Simulation summary

chalcopyrite BeGeN2, N vacancy
functional: DFT-HSE06
(1+/0) charge transition level above the VBM: 3.17 eV
(1+/0) charge transition level below the CBM: 1.29 eV
(0/1−) charge transition level above the VBM: 3.79 eV
(0/1−) charge transition level below the CBM: 0.67 eV

Cu2ScGaO4 (P-3m1), Sc-on-Cu antisite
functional: DFT-HSE06
remark: further charges may be stable
(2+/1+) charge transition level above the VBM: 1.81 eV
(2+/1+) charge transition level below the CBM: 0.71 eV

MoO3 (P63/m), N on O's site, site 6h at 0.5 0.42 0.25
functional: DFT-HSE06
(3+/2+) charge transition level above the VBM: 0.64 eV
(3+/2+) charge transition level below the CBM: 3.68 eV
(2+/1+) charge transition level above the VBM: 1.50 eV
(2+/1+) charge transition level below the CBM: 2.82 eV
(1+/1−) charge transition level above the VBM: 2.32 eV
(1+/1−) charge transition level below the CBM: 2.00 eV

CsTbZnSe3 (Cmcm), Tb-on-Cs antisite
functional: DFT-HSE06
remark: 4f levels left out
(2+/1+) charge transition level above the VBM: 2.16 eV
(2+/1+) charge transition level below the CBM: 0.83 eV
(1+/0) charge transition level above the VBM: 2.25 eV
(1+/0) charge transition level below the CBM: 0.74 eV
(0/1−) charge transition level above the VBM: 2.59 eV
(0/1−) charge transition level below the CBM: 0.39 eV

HZO (Pc), defect pair of a Hf vacancy and a H interstitial defect, an ordered alloy
functional: DFT-r2SCAN
remark: the host may rearrange around v_Hf–H_i(+1); the host may rearrange around v_Hf–H_i(0)
(1+/0) charge transition level above the VBM: 0.51 eV

chalcopyrite zinc silicon arsenide, As-on-Zn antisite
functional: DD-RSH-CAM
(2+/1+) charge transition level above the VBM: 0.26 eV
(2+/1+) charge transition level below the CBM: 1.50 eV
(1+/0) charge transition level above the VBM: 1.22 eV
(1+/0) charge transition level below the CBM: 0.55 eV
(0/1−) charge transition level above the VBM: 1.35 eV
(0/1−) charge transition level below the CBM: 0.42 eV

HfO2 (Pca21), Mg on Hf's site next to Ta on Hf's site
functional: DFT-r2SCAN
remark: some electrons of Mg_Hf–Ta_Hf(-5) may be the host's own; Mg_Hf–Ta_Hf(-5) may not be converged; some electrons of Mg_Hf–Ta_Hf(-6) may be the host's own; Mg_Hf–Ta_Hf(-6) may not be converged
(5−/6−) charge transition level above the VBM: 5.08 eV

HgPbP14 (Pnma), substitutional O impurity at the P site, site 8d at 0.14 0.05 0.14
functional: r2SCAN with HSE06 band edges
(1+/1−) charge transition level above the VBM: 1.48 eV
(1+/1−) charge transition level below the CBM: 0.56 eV

CaCuN (P42/mmc), N vacancy
functional: DFT-HSE06
(1+/0) charge transition level above the VBM: 1.29 eV
(1+/0) charge transition level below the CBM: 0.09 eV

barium aluminum niobate (Fm-3m), substitutional Si impurity at the Al site
functional: DD-RSH-CAM
remark: further charges may be stable
(1+/0) charge transition level above the VBM: 4.42 eV
(1+/0) charge transition level below the CBM: 1.14 eV

beta-gallium oxide, defect pair of a substitutional Fe impurity at the Ga site and a substitutional S impurity at the O site
functional: DFT-r2SCAN
(2+/0) charge transition level above the VBM: 0.69 eV
(0/1−) charge transition level above the VBM: 3.03 eV

moissanite-6H (silicon carbide), C vacancy, site 2b at 1/3 2/3 0.04
functional: DFT-HSE06
remark: further charges may be stable
(2+/1+) charge transition level above the VBM: 1.71 eV
(2+/1+) charge transition level below the CBM: 1.20 eV
(1+/0) charge transition level above the VBM: 1.80 eV
(1+/0) charge transition level below the CBM: 1.11 eV
(0/2−) charge transition level above the VBM: 2.83 eV
(0/2−) charge transition level below the CBM: 0.09 eV

2H-aluminum nitride, substitutional Zr impurity at the Al site
functional: DFT-r2SCAN
(1+/0) charge transition level above the VBM: 4.07 eV
(0/1−) charge transition level above the VBM: 4.66 eV

Al2Si2O7 (C2/c), Al on Si's site
functional: DD-RSH-CAM
(1+/0) charge transition level above the VBM: 1.32 eV
(1+/0) charge transition level below the CBM: 8.37 eV
(0/1−) charge transition level above the VBM: 3.56 eV
(0/1−) charge transition level below the CBM: 6.13 eV

Zn4Te3Se (P-43m), substitutional Al impurity at the Zn site
functional: DFT-HSE06
(1+/0) charge transition level above the VBM: 2.07 eV
(1+/0) charge transition level below the CBM: 0.02 eV

calcium scandate (Fd-3m), O vacancy
functional: r2SCAN with HSE06 band edges
remark: further charges may be stable
(2+/1+) charge transition level above the VBM: 2.95 eV
(2+/1+) charge transition level below the CBM: 2.62 eV
(1+/0) charge transition level above the VBM: 4.14 eV
(1+/0) charge transition level below the CBM: 1.43 eV